NiAs-type PV | LAK | average DOS within approximately ±0.4 eV of the Fermi level 0.573 states/eV per atom